Simulation summary

With r2SCAN+rVV10, we obtain for C14H14Sn (space group P-1, No. 2) a Sn 5s orbital occupancy per atom of 1.1, an occupied Sn 5s band center relative to the valence band maximum of -7.25 eV, a Sn 5p orbital occupancy per atom of 1.9, an occupied Sn 5p band center relative to the valence band maximum of -3.38 eV, a C 2p orbital occupancy per atom of 3.2 and an occupied C 2p band center relative to the valence band maximum of -5.13 eV.
Calculations on Y2NiB4O10 (space group P2_1/c, No. 14) with r2SCAN+U yield an O 2p orbital occupancy per atom of 4.9 and an occupied O 2p band center relative to the valence band maximum of -3.48 eV.
With r2SCAN, we obtain for PdAg2Zn (space group P4/mmm, No. 123) a Pd 4d orbital occupancy per atom of 9.6, a DOS-weighted average of E − EF over occupied Pd 4d states of -2.80 eV, an Ag 4d orbital occupancy per atom of 9.9, a DOS-weighted average of E − EF over occupied Ag 4d states of -5.08 eV, a Zn 3d orbital occupancy per atom of 10 and a DOS-weighted average of E − EF over occupied Zn 3d states of -7.57 eV.
With r2SCAN, we obtain for Pd5GaAs (space group P4/mmm) an As 4s orbital occupancy per atom of 1.5, a DOS-weighted average of E − EF over occupied As 4s states of -12.50 eV, an As 4p orbital occupancy per atom of 3.5 and a DOS-weighted average of E − EF over occupied As 4p states of -4.92 eV.
Calculations on Rb2TlMo3F12 (space group C2/m, No. 12) with r2SCAN+U yield a Mo 4d orbital occupancy per atom of 3.8, an occupied Mo 4d band center relative to the valence band maximum of -2.80 eV, a F 2p orbital occupancy per atom of 5.6 and an occupied F 2p band center relative to the valence band maximum of -4.57 eV.
Calculations on Y10RuGa3 (space group P6_3/mmc, No. 194) with r2SCAN yield an Y 4d orbital occupancy per atom of 2.0, a DOS-weighted average of E − EF over occupied Y 4d states of -1.36 eV, a Ru 4d orbital occupancy per atom of 7.5, a DOS-weighted average of E − EF over occupied Ru 4d states of -2.28 eV, a Ga 4s orbital occupancy per atom of 1.2 and a DOS-weighted average of E − EF over occupied Ga 4s states of -6.18 eV.
With r2SCAN+U, we obtain for Bi2CuRuO6 (space group P2_1/c, No. 14) a Bi 6s orbital occupancy per atom of 1.8, an occupied Bi 6s band center relative to the valence band maximum of -9.25 eV, a Bi 6p orbital occupancy per atom of 1.3, an occupied Bi 6p band center relative to the valence band maximum of -4.96 eV, a Cu 3d orbital occupancy per atom of 9.7 and an occupied Cu 3d band center relative to the valence band maximum of -1.74 eV.
Calculations on CeV2O6(IO3) (space group Pbcm, No. 57) with r2SCAN yield an I 5p orbital occupancy per atom of 2.0, an occupied I 5p band center relative to the valence band maximum of -7.50 eV, an O 2p orbital occupancy per atom of 4.7 and an occupied O 2p band center relative to the valence band maximum of -4.74 eV.
Calculations on Nb4AuC2O (space group P-6m2) with r2SCAN yield an O 2p orbital occupancy per atom of 4.9 and a DOS-weighted average of E − EF over occupied O 2p states of -6.63 eV.
Calculations on La2ZnScSe5 (space group Cmc2_1, No. 36) with r2SCAN yield a Se 4p orbital occupancy per atom of 4.7 and a DOS-weighted average of E − EF over occupied Se 4p states of -4.36 eV.
Calculations on Cs2YbCl4 (space group I4/mmm, No. 139) with r2SCAN+rVV10 yield a Cs 5p orbital occupancy per atom of 5.9, an occupied Cs 5p band center relative to the valence band maximum of -10.86 eV, an Yb 5d orbital occupancy per atom of 1.0, an occupied Yb 5d band center relative to the valence band maximum of -6.37 eV, an Yb 4f orbital occupancy per atom of 13.9 and an occupied Yb 4f band center relative to the valence band maximum of -0.09 eV.
Calculations on HfCuGaAl (space group Pmmm) with r2SCAN yield a Ga 4p orbital occupancy per atom of 2.4, a DOS-weighted average of E − EF over occupied Ga 4p states of -3.44 eV, an Al 3p orbital occupancy per atom of 2.2 and a DOS-weighted average of E − EF over occupied Al 3p states of -3.65 eV.
Calculations on Sc6NiSi2 (space group P-62m, No. 189) with r2SCAN yield a Sc 3d orbital occupancy per atom of 1.8, a DOS-weighted average of E − EF over occupied Sc 3d states of -1.44 eV, a Ni 3d orbital occupancy per atom of 8.8, a DOS-weighted average of E − EF over occupied Ni 3d states of -2.17 eV, a Si 3p orbital occupancy per atom of 3.4 and a DOS-weighted average of E − EF over occupied Si 3p states of -2.27 eV.
Calculations on SrZn2AlSn (space group I4mm, No. 107) with r2SCAN yield a Zn 3d orbital occupancy per atom of 10, a DOS-weighted average of E − EF over occupied Zn 3d states of -7.54 eV, an Al 3p orbital occupancy per atom of 3.1, a DOS-weighted average of E − EF over occupied Al 3p states of -2.60 eV, a Sn 5s orbital occupancy per atom of 1.6 and a DOS-weighted average of E − EF over occupied Sn 5s states of -7.62 eV.
Calculations on Cu6SnO8 (space group Fm-3m, No. 225) with r2SCAN+U yield a Cu 3d orbital occupancy per atom of 9.2, an occupied Cu 3d band center relative to the valence band maximum of -4.11 eV, a Sn 5s orbital occupancy per atom of 0.8, an occupied Sn 5s band center relative to the valence band maximum of -6.95 eV, a Sn 5p orbital occupancy per atom of 0.9 and an occupied Sn 5p band center relative to the valence band maximum of -4.77 eV.
Calculations on Ba3AgAl4 (space group Pmmn, No. 59) with r2SCAN yield a Ba 5p orbital occupancy per atom of 6.0, a DOS-weighted average of E − EF over occupied Ba 5p states of -14.06 eV, an Ag 4d orbital occupancy per atom of 9.8, a DOS-weighted average of E − EF over occupied Ag 4d states of -5.28 eV, an Al 3p orbital occupancy per atom of 2.7 and a DOS-weighted average of E − EF over occupied Al 3p states of -1.78 eV.
With r2SCAN, we obtain for Sr5Mg18Si13 (space group P-62m, No. 189) a Si 3p orbital occupancy per atom of 4.3 and a DOS-weighted average of E − EF over occupied Si 3p states of -2.63 eV.
Calculations on C24H36N10Ni (space group P-1, No. 2) with r2SCAN+rVV10 yield a Ni 3d orbital occupancy per atom of 8.5, an occupied Ni 3d band center relative to the valence band maximum of -0.98 eV, a C 2p orbital occupancy per atom of 2.8, an occupied C 2p band center relative to the valence band maximum of -6.33 eV, a N 2p orbital occupancy per atom of 3.5 and an occupied N 2p band center relative to the valence band maximum of -5.12 eV.
With r2SCAN+U+rVV10, we obtain for Cs6VCl8 (space group Fm-3m, No. 225) a Cs 5p orbital occupancy per atom of 6.0, an occupied Cs 5p band center relative to the valence band maximum of -8.45 eV, a V 3d orbital occupancy per atom of 3.6, an occupied V 3d band center relative to the valence band maximum of -0.70 eV, a Cl 3p orbital occupancy per atom of 5.8 and an occupied Cl 3p band center relative to the valence band maximum of -3.04 eV.
With r2SCAN, we obtain for CaAlGe (space group Pnma, No. 62) an Al 3p orbital occupancy per atom of 2.2, a DOS-weighted average of E − EF over occupied Al 3p states of -4.14 eV, a Ge 4s orbital occupancy per atom of 1.5, a DOS-weighted average of E − EF over occupied Ge 4s states of -8.90 eV, a Ge 4p orbital occupancy per atom of 3.5 and a DOS-weighted average of E − EF over occupied Ge 4p states of -3.28 eV.
Calculations on Li5TcN4 (space group Pmmn) with r2SCAN yield a Tc 4d orbital occupancy per atom of 4.6, an occupied Tc 4d band center relative to the valence band maximum of -4.04 eV, a N 2p orbital occupancy per atom of 4.3 and an occupied N 2p band center relative to the valence band maximum of -1.82 eV.
Calculations on C16H15N3O2S (space group P-1, No. 2) with r2SCAN+rVV10 yield a C 2p orbital occupancy per atom of 2.9, an occupied C 2p band center relative to the valence band maximum of -4.13 eV, a H 1s orbital occupancy per atom of 0.7, an occupied H 1s band center relative to the valence band maximum of -5.07 eV, an O 2p orbital occupancy per atom of 4.8 and an occupied O 2p band center relative to the valence band maximum of -3.05 eV.
With r2SCAN+U+rVV10, we obtain for TlCdVCl6 (space group C2/c, No. 15) a Tl 6s orbital occupancy per atom of 2.0, an occupied Tl 6s band center relative to the valence band maximum of -2.96 eV, a Tl 6p orbital occupancy per atom of 0.7, a Cd 4d orbital occupancy per atom of 10, an occupied Cd 4d band center relative to the valence band maximum of -7.23 eV and a V 3d orbital occupancy per atom of 3.4.
With r2SCAN, we obtain for La6Ag5Au (space group Cmmm, No. 65) an Au 5d orbital occupancy per atom of 9.5 and a DOS-weighted average of E − EF over occupied Au 5d states of -4.87 eV.